Calculated properties

Compound & Symmetry & Case & Method & Remark & Result \\
\hline
C-type Sc$_{2}$O$_{3}$ & - & complex formed by H in an interstitial position and an O vacancy defect ($\mathrm{H_{i}}$–$\mathrm{Vac_{O}}$), charge +1, atom: Sc with 5 O at 2.04 to 2.14 Å and 1 H at 2.17 Å, 2.2 Å from the defect & HSE06 ΔSCF on r2SCAN geometries & such values missed their lab check, which had only other elements; the H fills the vacancy & scandium 2p core-electron binding energy minus its value at the same site in the defect-free lattice 0.28 eV; Sc 2p BE shift referenced to the mean over Sc sites in the pristine host 0.25 eV \\
4H-SiC & P6$_{3}$mc, #186 & complex formed by O in an interstitial position and Sc at the Si position ($\mathrm{O_{i}}$–$\mathrm{Sc_{Si}}$), 4H polytype, charge -1, on the Si site with 4 C at 1.88 to 1.89 Å and the C site with 4 Si at 1.89 Å, atom: Sc with 1 O at 2.00 Å and 5 C at 2.12 to 2.90 Å, part of the defect & r2SCAN ΔSCF & such values missed their lab check, which had only other elements & Sc 2p XPS chemical shift vs. Sc on the Si site (q = -1) -0.30 eV; initial-state contribution to the Sc 2p core-level shift relative to substitutional Sc on the Si site in charge state -1 -0.31 eV; final-state relaxation contribution to the Sc 2p BE shift (reference: Sc on the Si sublattice at charge -1) 0.01 eV \\
wurtzite AlN & - & complex formed by H in an interstitial position and Sc at the Al position ($\mathrm{H_{i}}$–$\mathrm{Sc_{Al}}$), charge -1, atom: Sc with 1 H at 1.83 Å and 4 N at 2.07 to 2.12 Å, part of the defect & r2SCAN ΔSCF & such values missed their lab check, which had only other elements & Sc 2p XPS chemical shift vs. Sc on the Al site (q = 0) -0.90 eV; initial-state contribution to the Sc 2p core-level shift relative to substitutional Sc on the Al site in charge state 0 -0.82 eV; final-state relaxation contribution to the Sc 2p BE shift (reference: Sc on the Al sublattice at charge 0) -0.08 eV \\